DFT results

compound; space group; system; functional; remark; result
Y4TaN5; I4; (110) surface, 10.5 Å film; HSEsol; -; density of electronic states g(E) within roughly 0.2 eV on either side of the Fermi level 0.338 states/eV per atom
Mn2AlB2 MAB phase; -; Ge-on-Al substitution, substitution level 1/5; DFT-HSE06; -; "density of electronic states g(E) within roughly 0.4 eV on either side of the Fermi level 0.279 states/eV per atom; spin polarization around the Fermi energy -58.65 %; cell spin magnetic moment 26.12 μB; highest spin moment of any atom 2.766 μB"
Nb2VCN2; No. 156; -; DFT-r2SCAN; -; "lattice parameter a 2.955 angstrom; c-axis length 16.12 angstrom"
ScIr2In; No. 225; neutral antisite Sc on the In sublattice, supercell of 32 atoms; DFT-HSE06; doubtful: the average over energy may be far from the value at the Fermi level itself, and can even change the other way; density of electronic states g(E) within roughly 0.4 eV on either side of the Fermi level 0.143 states/eV per atom
hexagonal ZrP; No. 194; Sc-on-Zr substitution, 25% Sc substitution; rSCAN; -; density of electronic states g(E) within roughly 0.4 eV on either side of the Fermi level 0.341 states/eV per atom
MgYNi2Si2; No. 164; (10-10) slab, t_film = 7.0 Å; PBEsol+DMFT; -; "largest long-lived d-shell local moment in the paramagnetic state 0.065 μB; maximum short-time (τ = 0) d-shell moment 0.964 μB; mass enhancement m*/m 1.125"
SrHfZr2N4; No. 160; Pb-on-Zr substitution (site 2 of 2), substitution level 1/8; vdW-DF3-opt1; doubtful; density of electronic states g(E) within roughly 0.4 eV on either side of the Fermi level 0.244 states/eV per atom
MnCo4Pd; No. 10; (110) slab, t_film = 4.4 Å; DFT-PBEsol; -; work function Φ 4.5 eV
Ba4SiGe7; No. 146; -; DFT (LDA); doubtful: it includes the strain energy of another functional's geometry; ΔE_f -0.5 eV atom⁻¹
HfPd4Zn5; P4/mmm; (110) surface, 6.5 Å film; HISS; doubtful; density of electronic states g(E) within roughly 0.2 eV on either side of the Fermi level 0.297 states/eV per atom
LaYSc2O6; No. 31; neutral antisite Sc on the Y sublattice, 40 atoms per supercell, pure elements as reference; DFT-PBEsol; -; ΔE_f 0.8 eV
BaAg2GaGe; No. 129; (100) slab, t_film = 4.5 Å; HSEsol; -; theoretical bandgap 0.0 eV
Pt4SeS5Te2; No. 1; -; BEEF-vdW; doubtful: it includes the strain energy of another functional's geometry; ΔE_f -0.3 eV atom⁻¹
Hg5SeTe4; I-4; -; TPSS; -; theoretical bandgap 0.0 eV
ZrAgAl; P-62m; (10-10) surface, 5.9 Å film; DFT-r2SCAN; -; density of electronic states g(E) within roughly 0.2 eV on either side of the Fermi level 1.158 states/eV per atom
Mn4FeNi15; No. 123; -; MEAM (force field); -; "elastic constant C44 96.19 GPa; Hill-averaged Poisson ratio 0.315"
MgCd4O5; No. 82; -; DFT-PBEsol; doubtful: the gap is so narrow that the bands may be inverted; electron band mass 0.06 m_e
layered LiNbO2; -; Ag-on-Nb substitution, substitution level 1/8; DFT-r2SCAN; -; "lattice parameter a 2.935 angstrom; c-axis length 10.41 angstrom; doped-site bond distance d_avg, averaged over the 6 nearest neighbours 2.285 angstrom; volume change per atom 1.930 %"
Ge4Ga4Bi4Se3S; No. 156; -; HSE06+D3; -; ΔE_mix vs. P3m1 GeGaBiSe and P3m1 GeGaBiS -0.725 meV atom⁻¹
Ag2ZnSnS3Te; No. 1; Se-on-S substitution (site 2 of 2), substitution level 1/15; rev-vdW-DF2; doubtful: it includes the strain energy of another functional's geometry; ΔE_sub 0.3 eV
MnFePd2Ni4; No. 6; -; MACE-MPA-0 (machine-learned potential); -; "G_Hill 80.63 GPa; isotropic Young's modulus in the Voigt–Reuss–Hill (VRH) scheme 210.0 GPa; Hill-averaged Poisson ratio 0.302"
Cu2MoSe4; -; V substituting for Mo in a sheet, 1 in 4; DFT-HSE06; -; E_vac − E_VBM 5.9 eV
Fe3PtNi4; Cmmm; -; WC; -; magnetic moment per atom 1.4 μB per atom
Mg5Sc6Al; No. 65; Zn-on-Mg substitution (next to 6 Mg and 8 Sc), substitution level 1/15; r2SCAN+D3(BJ); -; density of electronic states g(E) within roughly 0.4 eV on either side of the Fermi level 0.860 states/eV per atom